InAsO3 (Pnma) / PBE0 / formation energy -1.37 eV per atom
Sb2TeCl (R-3m) / r2SCAN+rVV10 / incompressibility 24 GPa
Ba2BiInSe5 (Cmc21) / DFT (r2SCAN) / κ_L along the highest-κ direction at 300 K (r2SCAN, BTE) 1.81 W m-1 K-1
YTi2Fe9 (R-3m) / DFT (r2SCAN) / calculated density 6.83 g/cm3 / E_hull (compound itself excluded from the hull) 4 meV atom⁻¹ / crystal binding energy relative to isolated atoms 4.73 eV per atom / total DOS at the Fermi energy 0.41 per eV per atom
sulvanite-type Cu3NbTe4, (110) slab / DFT (r2SCAN) / surface energy 0.54 J m-2
MgIn2Bi (P4/mmm), (111) slab / r2SCAN+rVV10 / work function 3.93 eV
vanadium dioxide(M1), (11-1) slab / DFT (r2SCAN) / work function 5.76 eV [measured: VO2 (P21/c): work function = 4.81 eV]
BaZn2O3 (Immm), (011) surface / DFT-PBEsol (remark: may be polar) / surface energy 1.85 J m-2
NbNiSi (Pnma), (210) slab, NSP calculation / DFT (r2SCAN) / work function 4.60 eV
CdAlON (Pmc21) / DFT (r2SCAN) / formation energy -1.37 eV per atom
V2InC (P63/mmc), (10-10) slab / DFT (r2SCAN) / surface energy 1.73 J m-2
CaPd2As (Pnma) / DFT (r2SCAN) / mean atomic volume 18.5 Å³/atom
orthorhombic ZnSnN2 (Pna21) / BSE on r2SCAN / nitrogen K-edge XANES linear dichroic signal 1.73 Mb / Bethe-Salpeter exciton binding energy E_b of the first N 1s absorption peak -2.1 eV
Rh2In5 (C2/m), (20-1) slab / r2SCAN+rVV10 / surface energy 1.12 J m-2
beta-thorium disilicide / DFT (r2SCAN) / incompressibility 114 GPa
HfMo2O8 (hafnium molybdate) (P-3m1) / r2SCAN+rVV10 / mean atomic volume 15.3 Å³/atom